Calculated properties

With r²SCAN+SOC, we obtain for Br6Cs2HgS (No. 139) a r2SCAN gap with the coupling of 1.42 eV.

Calculations on MnPd6Pt (No. 225) with r²SCAN yield a states at the Fermi level of 0.98 per eV per atom.

With r²SCAN+U, we obtain for Ag2F4Ni (No. 55) a mean Bader charge (Ag) of 0.76 e, a mean Bader charge (Ni) of 1.48 e and a mean Bader charge (F) of -0.75 e.

Calculations on Mn2O8Pd3 (No. 12) with r²SCAN+U yield a mean Bader charge (Mn) of 1.60 e, a mean Bader charge (Pd) of 1.48 e and a mean Bader charge (O) of -0.96 e.

With r²SCAN, we obtain for In4IrRh2 (No. 166) an interband ε2 (0.5 eV) of 33, an interband ε2 (0.75 eV) of 29, an interband ε2 (1 eV) of 17, an interband ε2 (1.25 eV) of 15, an interband ε2 (1.5 eV) of 24 and an interband ε2 (2 eV) of 17.

With r²SCAN shifted to the HSE06 gap, we obtain for Mn4N12P6S (No. 217) an onset of direct absorption at 10 per μm of 5.41 eV, a direct absorption at 589 nm of 0.00 per μm and an efficiency of an ideal solar cell 0.5 μm thick by direct absorption of 0.0 %.

With r²SCAN, we obtain for rhombohedral AlF6K2Li (No. 166) a mean Bader basin volume (K) of 17.4 Å³, a mean Bader basin volume (Li) of 2.9 Å³, a mean Bader basin volume (Al) of 3.0 Å³ and a mean Bader basin volume (F) of 13.8 Å³.

With r²SCAN, we obtain for NaS6Ta (No. 9) an electrons per atom (filled shells, Ta 5d) of 3.7, an electrons per atom (filled shells, S 3p) of 4.3 and a band centre from the valence band top (filled shells, S 3p) of -3.44 eV.

With r²SCAN, we obtain for BaCu8P4 (No. 87) an elastic constant (C16) of 9.2 GPa.

With r²SCAN+rVV10, we obtain for USbSe (P4/nmm) an interband ε2 (0.5 eV) of 23, an interband ε2 (0.75 eV) of 19, an interband ε2 (1 eV) of 34, an interband ε2 (1.25 eV) of 15, an interband ε2 (1.5 eV) of 7.9 and an interband ε2 (2 eV) of 5.2.

With r²SCAN shifted to the HSE06 gap, we obtain for Na2CuRhF8 (P-1) a calculated onset above band gap of 0.00 eV, an onset of direct absorption at 10 per μm of 4.58 eV, a direct absorption at 589 nm of 0.00 per μm and an efficiency of an ideal solar cell 0.5 μm thick by direct absorption of 8.1 %.

With r²SCAN, we obtain for Li2Na2O4Tc (No. 12) a mean Bader basin volume (Na) of 8.8 Å³, a mean Bader basin volume (Li) of 2.9 Å³, a mean Bader basin volume (Tc) of 11.1 Å³ and a mean Bader basin volume (O) of 16.5 Å³.

With r²SCAN+U+rVV10, we obtain for CaI6MnRb2 (No. 148) a distance to the next valence band of its spin of 0.00 eV.

Calculations on SrCu2Ga3 (P6/mmm) with r²SCAN yield a formation energy of -0.3 eV per atom.

With r²SCAN+U, we obtain for NiO12Te4 (No. 1) an elastic constant (C45) of 0.9 GPa, an elastic constant (C46) of 4.1 GPa and an elastic constant (C56) of -4.2 GPa.

Calculations on Cu2FeSnSe4 (I-42m) with r²SCAN yield a field gradient Vzz (Sn) of 1.06 ×10²¹ V/m², a field gradient's asymmetry (Sn) of 0.16, a field gradient Vzz (Se) of 24.4 ×10²¹ V/m² and a field gradient's asymmetry (Se) of 0.04.

With r²SCAN, we obtain for O4Pt2Sr (No. 88) a reflectance (450 nm) of 12 %, a reflectance (550 nm) of 5 %, a reflectance (633 nm) of 31 % and a reflectance (650 nm) of 36 %.

With r²SCAN+rVV10 shifted to the HSE06 gap, we obtain for C7H6O4S (No. 14) a refractive index at 589 nm (at 24° from c) of 1.54, a refractive index at 589 nm (along b) of 1.96 and a refractive index at 589 nm (at 31° from a) of 2.09.

Calculations on HfNi2Sn (No. 194) with r²SCAN yield a bulk modulus of 166 GPa.

With r²SCAN+rVV10, we obtain for Cs2CaThTe4 (P2/m) a formation energy of -1.6 eV per atom.

Calculations on C14H10CdN6O6 (No. 15) with r²SCAN+rVV10 yield a field gradient Vzz (Cd) of -3.37 ×10²¹ V/m² and a field gradient's asymmetry (Cd) of 0.51.

Calculations on SbSr (No. 194) with r²SCAN+rVV10 yield a states at Fermi level with spin-orbit coupling of 0.32 per eV per atom.

With r²SCAN, we obtain for Zr5AuIn4 (P4/mmm) a reflectance (450 nm) of 45 %, a reflectance (550 nm) of 46 %, a reflectance (633 nm) of 48 % and a reflectance (650 nm) of 48 %.

With r²SCAN+rVV10, we obtain for Cl8InK2Pu (No. 10) a magnetisation of 0.16 T.